Experimentally, CdS (P63mc) has a longitudinal speed of sound of 4.47 km/s and a Debye temperature of 219 K. Experimentally, CdS (hexagonal, point group 6mm, P63mc) has a transverse speed of sound of 1.8 km/s (single crystal, shear mode).
Task: estimate the SevenNet-l3i5 (machine-learned potential) result for zinc blende CdS.
Answer: longitudinal wave speed c$_L$ in a polycrystal 4.013 km s⁻¹, S-wave velocity of the polycrystalline material 1.829 km s⁻¹ and θ$_D$^el 206.7 K

Task: estimate the PET-OMat-S (machine-learned potential) result for HfNiSi in F-43m.
Answer: longitudinal wave speed c$_L$ in a polycrystal 5.576 km s⁻¹, S-wave velocity of the polycrystalline material 3.205 km s⁻¹ and θ$_D$^el 420.6 K

Q: What does PBEsol give for MnPt in P4/mmm (remark: not the ground state)?
A: The longitudinal wave speed c$_L$ in a polycrystal is 4.379 km s⁻¹, the S-wave velocity of the polycrystalline material is 2.288 km s⁻¹ and the θ$_D$^el is 313.3 K.

Q: What does PET-MAD-S 1.6 (machine-learned potential) give for cubic AlCuRu in F$\bar{4}$3m?
A: The longitudinal wave speed c$_L$ in a polycrystal is 4.755 km s⁻¹, the S-wave velocity of the polycrystalline material is 0.945 km s⁻¹ and the θ$_D$^el is 130.9 K.

As measured, HfSrO3 (orthorhombic perovskite, Pnma) at ambient pressure has a longitudinal speed of sound of 6118 m/s (ceramic, 298 K, 91% dense, ultrasonic pulse-echo), a transverse speed of sound of 3531 m/s (ceramic, 298 K, 91% dense, ultrasonic pulse-echo) and a Debye temperature of 490 K (ceramic, from elastic constants, 91% dense, ultrasonic pulse-echo).
Task: estimate the PBE result for cubic perovskite HfSrO$_3$ (at 12 GPa).
Answer: longitudinal wave speed c$_L$ in a polycrystal 6.827 km s⁻¹, S-wave velocity of the polycrystalline material 3.819 km s⁻¹ and θ$_D$^el 533.5 K

Experiment gives ReO3 (Pm-3m) a Debye temperature of 576.1 K (cubic, single crystal, 293 K, from elastic constants, from Hill average of single-crystal elastic constants, resonance).
Q: What does PET-OMAD-S (machine-learned potential) give for cubic ReO3 in Pm-3m?
A: The longitudinal wave speed c$_L$ in a polycrystal is 7.575 km s⁻¹, the S-wave velocity of the polycrystalline material is 4.242 km s⁻¹ and the θ$_D$^el is 595.3 K.

Q: What does r2SCAN give for B2 RuSi?
A: The longitudinal wave speed c$_L$ in a polycrystal is 7.119 km s⁻¹, the S-wave velocity of the polycrystalline material is 3.658 km s⁻¹ and the θ$_D$^el is 527.2 K.

Measurements on Nb (Im-3m) find a longitudinal speed of sound of 5.122 km/s (cubic, 0 K), a transverse speed of sound of 2092 m/s, or 2.092 km/s (293 K) and a Debye temperature of 277 K (low-temperature limit).
Task: estimate the GFN1-xTB (tight binding) result for bcc Nb.
Answer: longitudinal wave speed c$_L$ in a polycrystal 4.268 km s⁻¹, S-wave velocity of the polycrystalline material 2.112 km s⁻¹ and θ$_D$^el 264.1 K